At the r2SCAN+U level, Mn2Ir3O8 (manganese iridium oxide) in P4_332 (remark: the magnetic order is undecided) shows a magnetic moment of 0.3 μB/atom.
According to r²SCAN, BaFeGaO4 (barium iron gallium oxide) in Cmc2_1 has a magnetic moment of 0.0 μB/atom.
According to r²SCAN, Ti5VCrBi intermetallic in Pmm2 has a magnetic moment of 0.0 μB/atom.
At the r2SCAN+rVV10 level, Sn2TaO6 (tin tantalum oxide) in P2/c shows a magnetic moment of 0.0 μB/atom.
According to r2SCAN+U, NbMoO4 (niobium molybdenum oxide) in I4_1md has a magnetic moment of 0.0 μB/atom.
At the r2SCAN+rVV10 level, Mg3NiSb in P2 (remark: the magnetic order is undecided) shows a magnetic moment of 0.0 μB/atom.
At the r²SCAN level, Ta4Ge (tantalum germanide) in P4/nbm shows a magnetic moment of 0.0 μB/atom.
According to r2SCAN+U+rVV10, Bi2CoSnO6 (bismuth cobalt tin oxide) in Pc has a magnetic moment of 0.0 μB/atom.
According to r2SCAN+rVV10, Mg3NTe2 in P4/nmm has a magnetic moment of 0.0 μB/atom.
At the r²SCAN level, CsKCoH3 (cesium potassium cobalt hydride) in P-1 (remark: the magnetic order is undecided) shows a magnetic moment of 0.3 μB/atom.
According to r2SCAN+rVV10, MgSiTeO5 in Cmcm has a magnetic moment of 0.0 μB/atom.
According to r2SCAN+U, IrVO3 in P-31m (remark: the magnetic order is undecided) has a magnetic moment of 0.1 μB/atom.
According to r²SCAN, BaNiTe3 (barium nickel telluride) in Pnma has a magnetic moment of 0.0 μB/atom.
According to r2SCAN+rVV10, MgZn2Be2Te5 in P3m1 has a magnetic moment of 0.0 μB/atom.
According to r²SCAN, Cu3MoO6 (copper molybdenum oxide) in C2/c has a magnetic moment of 0.0 μB/atom.
At the r2SCAN+rVV10 level, Sn2GeO6 in P321 shows a magnetic moment of 0.0 μB/atom.
At the r2SCAN+rVV10 level, Sc3TiMnP5 in R-3m (remark: the magnetic order is undecided) shows a magnetic moment of 0.3 μB/atom.
At the r²SCAN level, Pt2TiGe (platinum titanium germanide) in Cmcm shows a magnetic moment of 0.0 μB/atom.
According to r²SCAN, FePd6Au intermetallic in C2/m has a magnetic moment of 0.6 μB/atom.
At the r²SCAN level, Y2FeNi2 intermetallic in Cmce shows a magnetic moment of 0.0 μB/atom.
At the r²SCAN level, Co8NiGe (cobalt nickel germanide) in Cmmm shows a magnetic moment of 1.4 μB/atom.
At the r2SCAN+rVV10 level, Co2Zr2TaN5 (cobalt zirconium tantalum nitride) in Cm shows a magnetic moment of 0.0 μB/atom.
At the r²SCAN level, Cu4Nb3WO12 (copper niobium tungsten oxide) in R-3 shows a magnetic moment of 0.0 μB/atom.
At the r²SCAN level, Y2ZnTi2S7 (yttrium zinc titanium sulfide) in C2/m shows a magnetic moment of 0.0 μB/atom.